KSiHS (Pnma) was studied in hybrid DFT (HSE06), where its calculated least direct gap equals 2.12 eV.
ordered Sn0.5Ge0.5Se0.5S0.5 (P2_1/m) was studied in r2SCAN+rVV10, where its density equals 5.18 g/cm³ and its cohesive energy equals 3.69 eV/atom.
Within DFT (r2SCAN), the (10-12) surface of HfZr2 (P6/mmm) is found to have a surface energy of 2.09 J/m2.
fourfold vacancy beside Y in polar HfO2 at Δμ(O) = −4.5 eV was studied in r2SCAN (Freysoldt) (remark: Fermi level 2 eV below the conduction edge), where its formation energy equals 2.11 eV.